First-principles data

Within DFT (r2SCAN), rhombohedral Gd6BiO12 in R-3, rhombohedral is found to have a density of states at the Fermi level with spin-orbit coupling of 0.35 per eV per atom. Within r2SCAN+rVV10, rhombohedral Sb2Se2S in R-3m, rhombohedral is found to have a density of states at the Fermi level with spin-orbit coupling of 0.001 per eV per atom. Within DFT (r2SCAN), hafnium tin carbide MAX phase in P6_3/mmc, hexagonal is found to have a density of states at the Fermi level with spin-orbit coupling of 0.38 per eV per atom. tetragonal SrIr2As2 in I4/mmm, tetragonal was studied in DFT (r2SCAN), where its density of states at the Fermi level with spin-orbit coupling equals 0.43 per eV per atom. monoclinic Ta12O29 in C2/m, monoclinic was studied in DFT (r2SCAN), where its density of states at the Fermi level with spin-orbit coupling equals 0.21 per eV per atom and its cohesion energy calculated with SO coupling equals 7.25 eV/atom. hexagonal SnTa3S6 in P6_3/mcm, hexagonal was studied in DFT (r2SCAN), where its density of states at the Fermi level with spin-orbit coupling equals 0.25 per eV per atom. rhombohedral antimony selenide in R-3m, rhombohedral was studied in r2SCAN+rVV10, where its density of states at the Fermi level with spin-orbit coupling equals 0.00 per eV per atom. rhombohedral Ag6IrF12 in R-3, rhombohedral was studied in DFT (r2SCAN), where its density of states at the Fermi level with spin-orbit coupling equals 0.38 per eV per atom.